Simulation summary

[r2SCAN+rVV10] SiO2(101) (α-cristobalite, 4.9 single silanols/nm²), band of the skeletal bend at N bonded to two C and Hf (mixed with the skeletal bend at Hf bonded to N and four O; one mode per cell) at the reacting site before the step O-Hf(NEtMe)(OH)2* + H2O → O-Hf(OH)3* + HNEtMe (earlier: Hf(NEtMe)4 binds at O-H and loses NEtMe as HNEtMe, then H2O replaces the grafted group's NEtMe with OH, releasing HNEtMe (twice)), computational cell 1.6 nm² in area (remark: not checked against measurements): absolute IR intensity A per cell (E-field perpendicular to the surface) = 25 km/mol
[r2SCAN+rVV10] clean Si(001)-2×1, band of the rock of BH2 bonded to Si and Sn (one mode per cell) at the reacting site after the step BH3(g) → BH2* + H* (at the two atoms of one dimer (bare Si and bare Sn)), 2.4 nm² cell (remark: not checked against measurements; the product may have lower forms): absolute IR intensity A per cell (E-field perpendicular to the surface) = 0.0 km/mol